Calculated properties

## clean Cu(111), inhibitor layer of aniline (bound by aniline → C6H6N* + ½ H2), simulation cell cross-section 1.48 nm²
optB88-vdW//r2SCAN+rVV10 results
remark: r2SCAN+rVV10 missed its lab check on layers' densities and losses; the full layer is unfavourable at 200 °C and 100 Pa
saturation coverage, until sites run out or further molecules gain over 0.5 eV less than the first: 5.4 molecules per nm²

## a-SiO2 with OH coverage of 4.1 nm⁻², C atom (in a molecule with no bond to the surface; bonded to H and 2 C) of intact adsorbed hexafluoroacetylacetone (enol), adsorbate coverage of 0.69 per nm²
r2SCAN ΔSCF on r2SCAN+rVV10 geometries results
remark: not checked against measurements; one small patch, and a learned potential made the glass; the surface is metastable, as it has a lower form
ΔBE(C 1s) vs. C bonded to H and 2 C in Hhfac(g): -0.67 eV
initial-state part of the C 1s shift (relative to C bonded to H and 2 C in gaseous Hhfac): 0.01 eV
final-state (screening) part of the C 1s shift (relative to C bonded to H and 2 C in gaseous Hhfac): -0.68 eV

## gas-phase dissociative ionization e⁻ + 4-MeC6H4NH2 → C7H8N (SMILES Cc1ccc([NH])cc1) + H⁺ + 2 e⁻, parent molecule: 4-methylaniline
CCSD(T)//ωB97X-D3(BJ) results
E_th (thermochemical, 0 K): 17.43 eV

## atomic H adsorbed on bare θ-TaN(0001), ending in Ta, 1.12 adsorbates per nm²
r2SCAN+rVV10 results
remark: this method missed its lab check; the surface is metastable, as it has a lower form
energy of adsorption, negative when adsorption is favorable: -3.80 eV
energy of adsorption from half an isolated H2 molecule: -1.47 eV

## Al–F bond cleavage in Al(CH3CH(CH2)CH3)3F* to give Al(CH3CH(CH2)CH3)3* and F* on the Al-terminated (100) surface of RuAl
r2SCAN+rVV10//rev-vdW-DF2 results
remark: this method puts whole depositions too far uphill
reaction energy relative to isolated adsorbed species, without coadsorbate interactions: 0.59 eV

## an adlayer of Cp on Al/Ir-terminated IrAl(110), 1.79 nm² cell
RPBE//rev-vdW-DF2 results
remark: not checked against measurements
adsorbate formation energy averaged over the layer, 0.6 nm⁻², with chemical potentials set by CH4(g) and H2(g): 6.36 eV
adsorbate formation energy averaged over the layer, 1.1 nm⁻², with chemical potentials set by CH4(g) and H2(g): 6.45 eV
adsorbate formation energy averaged over the layer, 1.7 nm⁻², with chemical potentials set by CH4(g) and H2(g): 6.47 eV
adsorbate formation energy averaged over the layer, 2.2 nm⁻², with chemical potentials set by CH4(g) and H2(g): 6.49 eV
adsorbate formation energy averaged over the layer, 2.8 nm⁻², with chemical potentials set by CH4(g) and H2(g): 6.75 eV
adsorbate formation energy averaged over the layer, 3.9 nm⁻², with chemical potentials set by CH4(g) and H2(g): 6.99 eV

## ordered Si0.5Ge0.5 (F-43m, cubic), Si recoil, one 10.9 eV recoil event along [0.34 0.92 -1] in a 144-atom cell at 0 K, 4-fold coordinated by Ge, launched 49° from the vector to a bonded neighbour, initial line of flight passing 1.0 Å from the Si atom 3.8 Å ahead
r2SCAN molecular dynamics results
potential energy increase ΔU with respect to the ideal lattice after 415.38 fs: 8.63 eV

## vacant O site near the interface of (001)-oriented monoclinic HfO2 on amorphous SiO2, 0.2 Å into the monoclinic HfO2 from interface 1, total charge 0, reaction: the O vacancy + H2 → 2 H on its cations
RPBE results
remark: one path at one site in one model; not checked against measurements
initial-state energy relative to the isolated neutral site and gas-phase H2: 0.12 eV
energy of the transition state with respect to the neutral site plus free H2: 1.17 eV
energy of the reaction-path end point relative to the neutral site and H2 at infinite separation: -0.25 eV

## amorphous In-Ga-Zn-O (In:Ga:Zn = 2:1:2), O atom (of a hydroxyl; neighbours Zn at 1.94 Å (which has 4 O), In at 2.06 Å (5 O); H at 0.979 Å; 0.98 Å from the defect) at interstitial H (charge +1; as a hydroxyl; nearest metals Zn at 2.5 Å, Zn at 2.5 Å, Zn at 2.5 Å, In at 2.6 Å and In at 2.7 Å)
HSE06 ΔSCF on r2SCAN geometries results
remark: a learned potential made the glass; the structure isn't a minimum in HSE06; without the cell's charged background, about 0.2 eV higher per unit of positive charge
O 1s core-level shift (CLS) from the mean O binding energy in the pristine film: 0.79 eV

## Cu in place of one Co atom in the top plane of the ferromagnetic Co(0001) surface
BEEF-vdW on rescaled rev-vdW-DF2 geometries results
remark: the same calculation in rev-vdW-DF2 missed its lab check on pure metals
substitution energy of Cu for Co relative to solid Cu and ferromagnetic bulk Co: 0.09 eV
seg. energy (ref. like site at depth 4.0 Å, negative favors this site): -0.38 eV

## beta-gallium oxide (C2/m, monoclinic), Na atom occupying a Ga lattice site, Wyckoff letter i, multiplicity 4, bonded to 6 O, mean bond length 1.99 Å
r2SCAN results
Bader charge of the Na atom in charge state 0: 0.86 e
Bader charge of the Na atom in charge state -2: 0.86 e

## two-layer SnS2 with antiparallel alignment and atomic planes ordered AbC AcB from bottom to top, P_⊥ = 2 GPa, sites bottom → top, anions uppercase
HSE06-D3(BJ) on r2SCAN+rVV10 geometries results
remark: not checked against measurements
potential step (top vacuum minus bottom vacuum): 19.9 mV

## aqueous equilibrium [Ca(H2O)8]²⁺ + C2H4O7P2⁴⁻ ⇌ [Ca(C2H4O7P2)(H2O)4]²⁻ + 4 H2O, ligand, in any protonation state: 1-hydroxyethane-1,1-diphosphonate
PBE0-D3(BJ)/SMD//B3LYP-D4 with 12 explicit outer waters results
remark: the same calculation in ωB97M-V/SMD missed its lab check; the method's mean absolute error on like measurements is 2.2 log units
log10 of the complex formation constant at 25 °C: 13.5

## short-circuited Zr(0001)/Hf0.5Zr0.5O2(001)/Zr(0001) capacitor with a polar Pca2_1 film, 8 cation planes thick, ordered alloy, hcp Zr strained to fit the film, abrupt single-domain model, polarization counted from cubic fluorite, planes counted from the interface that the polarization points away from
r2SCAN+rVV10 results
remark: not checked against measurements; the electrode is strained by up to 6.6%; an electrode reconstructed
average atoms-in-molecules (AIM) charge per cation in cation layer 7: 2.66 e
average atoms-in-molecules (AIM) charge per cation in cation layer 8: 2.00 e

## AlMe2Cl adsorbed on bare Ir(111), coverage 0.98 per nm², intact
rev-vdW-DF2 results
remark: the same calculation in r2SCAN+rVV10 missed its lab check; partly dissociated, with a bond stretched by over 18%; counts from the monomer, though the vapour can be largely dimers
energy of adsorption, negative when adsorption is favorable: -2.06 eV

## hydrogen interstitial (H_i) in a-In-Ga-Zn-O with In:Ga:Zn = 1:4:1
HSE06 (relaxed in HSE06) results
remark: a learned potential made the glass; not checked against measurements; leaves out levels buried in the valence band; some of its traps are shallow in r2SCAN, and may ionise in a larger cell
standard deviation over sites of the filled Kohn-Sham defect level (charge -1, as a hydroxyl beside two trapped electrons): 0.35 eV

## freestanding HfO2 membrane with (-111) faces and 6 cation layers, derived from the monoclinic P21/c polymorph, no surface passivation, Gd incorporated mid-film on Hf sites, 2 per 44 Å² cell along with 1 oxygen vacancy
one-shot HSE06 on r2SCAN+rVV10 orbitals and geometries results
remark: not checked against measurements
dissolution energy of bixbyite Gd2O3 with displaced host cations forming monoclinic HfO2: 0.796 eV per Gd

## polar orthorhombic (Pca21) HfO2 with Lu on 6.25% of the cation sites and compensating vacancies on 1.56% of the O sites, stress-free, one quasi-random Hf30Lu2O63 cell, uniform polarization reversal through the tetragonal structure
LDA results
remark: the same calculation in r2SCAN+rVV10 missed its lab check; the tetragonal structure is distorted; real films switch at far lower fields
intrinsic coercive field for forward switching, from the steepest slope of the energy path: 17.3 MV/cm
intrinsic coercive field from the maximum slope of the switching path, backward: 13.9 MV/cm

## missing O atom near the interface of amorphous Al2O3 with amorphous In3GaZn2O8, site with 2 Al and 1 In neighbors in amorphous Al2O3, 2.0 Å away from interface 1
r2SCAN results
remark: one site in one model; one charge is only metastable; includes a wider rearrangement of the stack; not converged with the cell's size; the same calculation in HSE06 missed its lab check
(+1/0) charge transition level above the VBM of amorphous In3GaZn2O8: 1.39 eV

## amorphous In-Ga-Zn oxide (In:Ga:Zn = 1:1:2), H atom (of a hydroxyl; nearest O at 0.966 and 2.81 Å; its O has Zn at 2.05 Å (which has 5 O), Zn at 2.06 Å (4 O), In at 2.37 Å (5 O)) at interstitial H (charge +1; as a hydroxyl; nearest metals Zn at 2.5 Å, Zn at 2.6 Å, In at 2.8 Å, Zn at 2.8 Å and Zn at 2.9 Å)
HSE06 on r2SCAN geometries results
remark: such values missed their lab check, which had only other elements; a learned potential made the glass
electric quadrupole coupling constant C_Q of the ²H nucleus: 0.309 MHz
electric field gradient asymmetry parameter: 0.01

## amorphous In-Ga mixed oxide with a molar In-to-Ga ratio of 2:1, In atom (bonded to 5 O at 2.08 to 2.33 Å), melt-quench model no. 1, without defects
LAK on r2SCAN geometries results
remark: such values missed their lab check, which had only other elements; a learned potential made the glass
¹¹⁵In NMR quadrupolar coupling parameter C_Q: -217 MHz

## substrate-free TiO2 film (tetragonal rutile, P42/mnm) with (100) orientation and 8 layers of cations, bare surfaces
one-shot HSE06 on r2SCAN+rVV10 orbitals and geometries results
remark: not checked against measurements; these methods wrongly put other TiO2 phases below rutile
energy above the bulk P42/mnm rutile phase: 159.4 meV per cation

## amorphous Ga-Zn mixed oxide with a molar Ga-to-Zn ratio of 5:1, O atom (neighbours Ga at 1.90 Å (which has 5 O), Ga at 1.91 Å (4 O), Ga at 1.92 Å (4 O); 2.31 Å from the defect) at interstitial H (charge 0; as H on metal; nearest metals Ga at 2.0 Å, Ga at 2.4 Å, Ga at 2.9 Å, Ga at 3.0 Å and Ga at 3.0 Å)
r2SCAN results
remark: a learned potential made the glass; this form is never the stable one in HSE06
¹⁷O Fermi contact term: -66.5 MHz
smallest-magnitude ¹⁷O A-tensor principal component: -52.1 MHz
principal ¹⁷O hyperfine coupling constant of intermediate magnitude: -52.7 MHz
largest-magnitude principal component of the oxygen-17 hyperfine interaction: -94.7 MHz

## the reaction CH2CCHC* → CHCCHC* + H* on Ru(10-11)
optB88-vdW//rev-vdW-DF2 results
remark: not checked against measurements
reaction energy relative to isolated adsorbed species, without coadsorbate interactions: -0.27 eV

## an O vacancy in amorphous In-Ga-Zn oxide (In:Ga:Zn = 2:1:1), 171-atom sample no. 8
r2SCAN + transition-state theory results
remark: a learned potential made the glass; not checked against measurements
lg(D / cm² s⁻¹) at 100 °C, Fermi level at E_C, with trapping at charge 0: -23.5
lg(D / cm² s⁻¹) at 200 °C, Fermi level at E_C, with trapping at charge 0: -19.0
lg(D / cm² s⁻¹) at 300 °C, Fermi level at E_C, with trapping at charge 0: -16.1

## gaseous BH3(thf)⁺, doublet, cation of: trihydrido(tetrahydrofuran)boron
ωB97X-D3(BJ) results
distance from the B centre to the nearest ligand H atom: 1.183 angstrom
max. central atom-ligand distance d(B-H): 1.278 angstrom
r(B-O): 1.438 angstrom
minimum H-B-H angle: 63 degrees
maximum bond angle θ(H-B-H): 121 degrees
smallest hydrogen–boron–oxygen angle: 112 degrees

## amorphous InZnO_x with In/Zn = 1/3 (atomic ratio)
r2SCAN results
remark: a learned potential made the glass; not checked against measurements
mean m_e*: 0.194 mₑ

## aqueous conversion of [NbOF(OH)3(H2O)]⁻ (distorted octahedral, singlet) to [NbOF(OH)3]⁻ (trigonal bipyramidal, singlet), H₂O(l) used to balance the equation
ωB97M-V/SMD//B3LYP-D4 with no outer waters results
remark: not checked against measurements
ΔG° at 25 °C: 1.0 kJ/mol

## the gas-phase dissociative ionization e⁻ + WO2H(OiPr) → W(O)H(OiPr)⁺ + O + 2 e⁻
PBE0-D3(BJ)//ωB97X-D3(BJ) results
remark: not checked against measurements
E_th (thermochemical, 0 K): 14.84 eV

## gas-phase reaction HfCpCl3 + B(OH)(OSiH3)2 → Hf(OB(OSiH3)2)CpCl2 + HCl, second reactant: a molecular model of boron's hydroxyl; surface modeled: silica
ωB97X-D3(BJ) results
S(products) − S(reactants) at 298 K and 1 bar: -33.6 J/(mol K)
change in zero-point energy on reaction: -12.8 kJ/mol

## proton dissociation step [Ta(OH)3(H2O)3]^2+ <=> [Ta(OH)4(H2O)2]^+ + H^+ in water
r2SCAN-D4/SMD//B3LYP-D4 with 12 explicit outer waters results
remark: the same calculation in ωB97M-V/SMD missed its lab check; the method's mean absolute error on like measurements is 2.6 log units
acid dissociation exponent at 25 °C: -1.3

## W (Im-3m), Mg on W's site
RPBE results
remark: the same calculation in PBEsol missed its lab check
relaxation volume: 0.6 Å³
rate of change of formation energy with (110) in-plane biaxial tensile strain: -13 meV/%
strain derivative of the defect formation energy under uniaxial tension along [100]: -5 meV/%